DFT results

| Compound | System | Method | Remark | Result |
|---|---|---|---|---|
| In-doped Si3Ge (P-4m2, 2.08% of Ge sites substituted, 2.5×10²⁰ cm⁻³) | ordered alloy, periodic dopants in charge state q = 0, undoped lattice parameters from r2SCAN, w/o SOC | r2SCAN | not checked against measurements | Fermi level penetration into the valence band (rigid bands of the pure host, same hole density) 0.147 eV; DOS at the Fermi level in the rigid-band approximation (undoped host, same hole density) 2.9e+21 per eV per cm³ |
| 3C-SiC (F-43m) with Ga on 0.926% of the Si sites (4.5×10²⁰ cm⁻³) | periodic array of neutral dopants, at the undoped r2SCAN lattice, no spin-orbit coupling | TASK on r2SCAN geometries | not checked against measurements | EV − EF (undoped host with the same number of holes in jellium) 0.068 eV |
| InAs (F-43m) with Mg on 3.7% of the In sites (6.6×10²⁰ cm⁻³) | periodic array of neutral dopants, at the undoped r2SCAN+rVV10 lattice, no spin-orbit coupling | TASK on r2SCAN geometries | not checked against measurements | EV − EF (undoped host with the same number of holes in jellium) 0.209 eV |
| InAs (F-43m) with Ge on 3.7% of the As sites (6.6×10²⁰ cm⁻³) | periodic array of neutral dopants, at the undoped r2SCAN+rVV10 lattice, no spin-orbit coupling | TASK on r2SCAN geometries | not checked against measurements | EV − EF (undoped host with the same number of holes in jellium) 0.209 eV |
| In-site-doped InAs (F-43m) with 2.8×10²⁰ Cd atoms per cm³ (1.56% of that sublattice) | neutral dopants in a periodic supercell, lattice constants fixed at the undoped r2SCAN+rVV10 values, without SOC | LAK on r2SCAN geometries | not checked against measurements | Fermi level penetration into the valence band (rigid bands of the pure host, same hole density) 0.111 eV; DOS at the Fermi level in the rigid-band approximation (undoped host, same hole density) 3.8e+21 per eV per cm³ |
| As-site-doped GaAs (F-43m) with 6.9×10²⁰ Ge atoms per cm³ (3.12% of that sublattice) | neutral dopants in a periodic supercell, undoped r2SCAN lattice parameters, without SOC | r2SCAN | not checked against measurements | energy difference between the valence band edge and the Fermi level (Ev − EF) 0.213 eV; EC − EF 1.094 eV |
| Si-site-doped SiGe (F-43m) with 2.2×10²⁰ In atoms per cm³ (0.926% of that sublattice) | ordered alloy, periodic dopants in charge state q = 0, undoped lattice parameters from r2SCAN, w/o SOC | r2SCAN | not checked against measurements | energy difference between the valence band edge and the Fermi level (Ev − EF) 0.125 eV; EC − EF 0.852 eV |
| P63mc GaN containing 1.2×10²¹ cm⁻³ of Mg_Ga substitutional defects (2.78% of Ga sites) | neutral dopants in a periodic supercell, undoped r2SCAN lattice parameters, without SOC | TASK on r2SCAN geometries | not checked against measurements | Fermi level penetration into the valence band (rigid bands of the pure host, same hole density) 0.164 eV; DOS at the Fermi level in the rigid-band approximation (undoped host, same hole density) 1.2e+22 per eV per cm³ |
| Si:Tl (Fd-3m, [Tl] = 7.7×10²⁰ cm⁻³, 1.56% of Si sites) | neutral dopants in a periodic supercell, undoped r2SCAN lattice parameters, without SOC | LAK on r2SCAN geometries | not checked against measurements | Fermi level penetration into the valence band (rigid bands of the pure host, same hole density) 0.254 eV; DOS at the Fermi level in the rigid-band approximation (undoped host, same hole density) 4.8e+21 per eV per cm³ |
| 2H-WSe2 (P63/mmc) substitutionally doped with vanadium to 3.2×10²⁰ cm⁻³ (2% of the tungsten sites) | bulk layered structure, periodically repeated neutral impurities, r2SCAN+rVV10 lattice of the pure host, spin-orbit coupling not included | r2SCAN on r2SCAN+rVV10 geometries | not checked against measurements; the sampled k-points may miss some valleys | EV − EF (undoped host with the same number of holes in jellium) 0.199 eV |
| 2H-WSe2 (P63/mmc) with 6.25% of the Se atoms replaced by P (2.0×10²¹ cm⁻³) | bulk layered structure, periodically repeated neutral impurities, r2SCAN+rVV10 lattice of the pure host, spin-orbit coupling not included | HSE06 on r2SCAN+rVV10 geometries | not checked against measurements | Fermi level penetration into the valence band (rigid bands of the pure host, same hole density) 0.462 eV; DOS at the Fermi level in the rigid-band approximation (undoped host, same hole density) 1.1e+22 per eV per cm³ |
| gallium-doped 3C-SiC (F-43m) with [Ga_Si] = 7.6×10²⁰ cm⁻³ (1.56% of that sublattice) | neutral dopants in a periodic supercell, undoped r2SCAN lattice parameters, without SOC | LAK on r2SCAN geometries | not checked against measurements | Fermi level penetration into the valence band (rigid bands of the pure host, same hole density) 0.099 eV; DOS at the Fermi level in the rigid-band approximation (undoped host, same hole density) 1.1e+22 per eV per cm³ |
| Ge-site-doped SiGe (F-43m) with 8.7×10²⁰ In atoms per cm³ (3.7% of that sublattice) | ordered alloy, periodic dopants in charge state q = 0, undoped lattice parameters from r2SCAN, w/o SOC | HSE06 on r2SCAN geometries | not checked against measurements | Fermi level penetration into the valence band (rigid bands of the pure host, same hole density) 0.323 eV; DOS at the Fermi level in the rigid-band approximation (undoped host, same hole density) 4.3e+21 per eV per cm³ |
| As-site-doped InAs (F-43m) with 5.6×10²⁰ C atoms per cm³ (3.12% of that sublattice) | neutral dopants in a periodic supercell, lattice constants fixed at the undoped r2SCAN+rVV10 values, without SOC | LAK on r2SCAN geometries | not checked against measurements | EV − EF (undoped host with the same number of holes in jellium) 0.175 eV |
| In-site-doped InP (F-43m) with 3.1×10²⁰ Cd atoms per cm³ (1.56% of that sublattice) | neutral dopants in a periodic supercell, lattice constants fixed at the undoped r2SCAN+rVV10 values, without SOC | r2SCAN | not checked against measurements | Fermi level penetration into the valence band (rigid bands of the pure host, same hole density) 0.112 eV; DOS at the Fermi level in the rigid-band approximation (undoped host, same hole density) 4.2e+21 per eV per cm³ |
| Ge-site-doped SiGe (F-43m) with 7.3×10²⁰ Al atoms per cm³ (3.12% of that sublattice) | ordered alloy, periodic dopants in charge state q = 0, undoped lattice parameters from r2SCAN, w/o SOC | TASK on r2SCAN geometries | not checked against measurements | EV − EF (undoped host with the same number of holes in jellium) 0.329 eV |
| 2H-phase MoSe2 (P63/mmc) with 4.17% Ta-for-Mo substitution (dopant concentration 6.7×10²⁰ cm⁻³) | bulk layered structure, periodically repeated neutral impurities, r2SCAN+rVV10 lattice of the pure host, spin-orbit coupling not included | LAK on r2SCAN+rVV10 geometries | not checked against measurements | Fermi level penetration into the valence band (rigid bands of the pure host, same hole density) 0.292 eV; DOS at the Fermi level in the rigid-band approximation (undoped host, same hole density) 3.9e+21 per eV per cm³ |
| Si (Fd-3m) with B on 1.56% of the Si sites (7.7×10²⁰ cm⁻³) | periodic array of neutral dopants, at the undoped r2SCAN lattice, no spin-orbit coupling | LAK on r2SCAN geometries | not checked against measurements | energy difference between the valence band edge and the Fermi level (Ev − EF) 0.252 eV; EC − EF 1.376 eV |
| P6_3mc GaN with a substitutional Zn_Ga concentration of 9.2×10²⁰ cm⁻³ (2.08% of Ga sites) | neutral dopants in a periodic supercell, undoped r2SCAN lattice parameters, without SOC | r2SCAN | not checked against measurements | energy difference between the valence band edge and the Fermi level (Ev − EF) 0.106 eV; EC − EF 2.377 eV |
| 2H-phase MoSe2 (P63/mmc) with 2.08% As-for-Se substitution (dopant concentration 6.7×10²⁰ cm⁻³) | bulk layered structure, periodically repeated neutral impurities, r2SCAN+rVV10 lattice of the pure host, spin-orbit coupling not included | r2SCAN on r2SCAN+rVV10 geometries | not checked against measurements; the sampled k-points may miss some valleys | EV − EF (undoped host with the same number of holes in jellium) 0.285 eV |
| Si (Fd-3m) with B on 0.463% of the Si sites (2.3×10²⁰ cm⁻³) | periodic array of neutral dopants, at the undoped r2SCAN lattice, no spin-orbit coupling | r2SCAN | not checked against measurements | EV − EF (undoped host with the same number of holes in jellium) 0.118 eV |
| Ge (Fd-3m) with Ga on 1.56% of the Ge sites (6.8×10²⁰ cm⁻³) | periodic array of neutral dopants, at the undoped r2SCAN lattice, no spin-orbit coupling, conduction band edge taken at L | HSE06 on r2SCAN geometries | not checked against measurements | energy difference between the valence band edge and the Fermi level (Ev − EF) 0.321 eV; EC − EF 1.007 eV |
| Ga-site-doped GaAs (F-43m) with 3.4×10²⁰ Cd atoms per cm³ (1.56% of that sublattice) | neutral dopants in a periodic supercell, undoped r2SCAN lattice parameters, without SOC | TASK on r2SCAN geometries | not checked against measurements | energy difference between the valence band edge and the Fermi level (Ev − EF) 0.142 eV; EC − EF 1.632 eV |
| GaAs:Cd (F-43m, [Cd] = 1.4×10²¹ cm⁻³, 6.25% of the Ga sublattice) | neutral dopants in a periodic supercell, undoped r2SCAN lattice parameters, without SOC | TASK on r2SCAN geometries | not checked against measurements | EV − EF (undoped host with the same number of holes in jellium) 0.362 eV |
| P6_3mc GaN with a substitutional Mg_Ga concentration of 6.1×10²⁰ cm⁻³ (1.39% of Ga sites) | neutral dopants in a periodic supercell, undoped r2SCAN lattice parameters, without SOC | TASK on r2SCAN geometries | not checked against measurements | Fermi level penetration into the valence band (rigid bands of the pure host, same hole density) 0.106 eV; DOS at the Fermi level in the rigid-band approximation (undoped host, same hole density) 9.2e+21 per eV per cm³ |
| InAs (F-43m) with Be on 1.56% of the In sites (2.8×10²⁰ cm⁻³) | periodic array of neutral dopants, at the undoped r2SCAN+rVV10 lattice, no spin-orbit coupling | r2SCAN | not checked against measurements | EV − EF (undoped host with the same number of holes in jellium) 0.115 eV |
| Si-site-doped SiGe (F-43m) with 8.7×10²⁰ B atoms per cm³ (3.7% of that sublattice) | ordered alloy, periodic dopants in charge state q = 0, undoped lattice parameters from r2SCAN, w/o SOC | r2SCAN | not checked against measurements | Fermi level penetration into the valence band (rigid bands of the pure host, same hole density) 0.328 eV; DOS at the Fermi level in the rigid-band approximation (undoped host, same hole density) 4.3e+21 per eV per cm³ |
| SiC (polytype 4H, P63mc) with 3.8×10²⁰ cm⁻³ of Al impurities at 0.781% occupancy of the Si sublattice | ordered neutral h-site dopants, 4 C neighbors, undoped-host lattice (r2SCAN), site sym. 3m, w/o SOC | r2SCAN | not checked against measurements; another form is close in energy, and other methods may prefer it | EV − EF (undoped host with the same number of holes in jellium) 0.085 eV |
| 2H-phase WSe2 (P63/mmc) with 4.17% Ta-for-W substitution (dopant concentration 6.7×10²⁰ cm⁻³) | bulk layered structure, periodically repeated neutral impurities, r2SCAN+rVV10 lattice of the pure host, spin-orbit coupling not included | r2SCAN on r2SCAN+rVV10 geometries | not checked against measurements | Fermi level penetration into the valence band (rigid bands of the pure host, same hole density) 0.294 eV; DOS at the Fermi level in the rigid-band approximation (undoped host, same hole density) 5.3e+21 per eV per cm³ |
| In-doped Si3Ge (P-4m2, 0.694% of Si sites substituted, 2.5×10²⁰ cm⁻³) | ordered alloy, periodic array of neutral dopants, site beside 2 Si and 2 Ge, at the undoped r2SCAN lattice, site symmetry mm2, no spin-orbit coupling | LAK on r2SCAN geometries | not checked against measurements; another form is close in energy, and other methods may prefer it | EV − EF (undoped host with the same number of holes in jellium) 0.143 eV |
| Si:In (Fd-3m, [In] = 7.7×10²⁰ cm⁻³, 1.56% of Si sites) | neutral dopants in a periodic supercell, undoped r2SCAN lattice parameters, without SOC | LAK on r2SCAN geometries | not checked against measurements | Fermi level penetration into the valence band (rigid bands of the pure host, same hole density) 0.254 eV; DOS at the Fermi level in the rigid-band approximation (undoped host, same hole density) 4.8e+21 per eV per cm³ |
| Ga-site-doped GaAs (F-43m) with 8.1×10²⁰ Zn atoms per cm³ (3.7% of that sublattice) | neutral dopants in a periodic supercell, undoped r2SCAN lattice parameters, without SOC | HSE06 on r2SCAN geometries | not checked against measurements | energy difference between the valence band edge and the Fermi level (Ev − EF) 0.262 eV; EC − EF 1.520 eV |